AlN, Os substitutional on Al (Os_Al), charge +3, spin 1, about C3v symmetry, nucleus: Al with 4 N at 1.85 to 2.00 Å, 3.21 Å from the atom with the most spin, mean of 6 alike; r2SCAN on HSE06 geometries (remark: the isotropic part lacks core polarization); isotropic component of the aluminum-27 hyperfine interaction: 6.78 MHz; b(²⁷Al) = (A_∥ − A_iso)/2: 1.39 MHz